Computed values

crystal & space group & system & experiment & functional & remark & calculated Eg [eV] \\
\hline
LiAg4Br5 & I4/m & - & - & r2SCANh & - & 2.33 \\
ordered Mg0.2Cd0.8Se & R3m & - & - & LDA & - & 0.51 \\
Mg4CdZnO6 & P-3m1 & - & - & HSE06 & - & 3.86 \\
TaMoCoPt & P-1 & - & - & HSE06 & - & 0.00 \\
Sb2O3 & Fdd2 & - & Sb2O3 (phase not stated): band gap = 4.2 eV & DSH & - & 5.33 \\
KBiSTe & R3m & - & - & LDA & - & 1.44 \\
Ag2TaNb5O16 & P1 & - & - & AM05 & - & 1.67 \\
Sn2TeSe2S4 & C2 & - & - & LDA & - & 0.53 \\
Ti3Zr3Au2 & R32 & on the lattice of Ti3Nb3Au2 & - & HISS & - & 0.00 \\
Na2CdZn3AlGaS8 & P1 & - & - & HSE06 & - & 3.53 \\
Na2CuAsS4 & I-42m & on the lattice of Na2CuSbS4 & - & HSEsol & - & 1.95 \\
Zr4S3SeTe4 & P3m1 & - & - & BEEF-vdW & - & 0.00 \\
ordered In0.25Al0.75P & I-42m & - & - & HSE06 & - & 2.38 \\
GaAlB2Sb4 & Pmm2 & - & - & LDA & - & 0.00 \\
NiPtAg2O4 & P2/m & - & - & LDA & doubtful: the gap is so narrow that the bands may be crossed or inverted & 0.12 \\
Ba3Sb2O8 & R-3m & - & - & DSH+SOC & - & 6.36 \\
AuCoS2 & R-3m & - & - & r2SCAN & - & 0.57 \\
Ti3MoRh2 & P4/mmm & - & - & SG4 & - & 0.00 \\
La4Se3SCl4 & Pm & +2.4% biaxial strain in the (001) plane & - & r2SCAN & - & 1.77 \\
LaHF2 & R3m & - & - & M08-SO & - & 8.62 \\
LiIrS2 & R-3m & - & - & r2SCAN & - & 1.32 \\
Ir2GeSb & Pmc21 & - & - & HSE06 & - & 0.00 \\
ScAlN2 & P3m1 & - & - & HSE06 & - & 4.30 \\
Y3Au2In & P4/mmm & - & - & HSEsol & - & 0.00 \\
hexagonal BN & - & +1.5% shear strain between [11-20] and [1-100] & unstrained BN (hexagonal, P63/mmc): band gap = 6.4 eV (approximate) & HISS & - & 6.17 \\
RbAu3S2 & P-3m1 & - & - & PBEsol & - & 1.39 \\
PdSe2Br6 & P-1 & at 2 GPa & - & optB88-vdW & - & 0.93 \\
PdPt3S8 & P-3m1 & - & - & HSE06+D3(BJ) & - & 0.71 \\
ordered Sn0.25Si0.75 & P3m1 & at 1 GPa & - & r2SCANh & - & 0.55 \\
BaSrCa2Ge2 & Pmn21 & - & - & HSE06 & - & 0.78 \\
NbRh2Al3 & P4/mmm & - & - & r2SCAN+rVV10 & - & 0.00 \\
ordered NbTe1.25S0.75 & Cm & - & - & rVV10 & - & 0.00 \\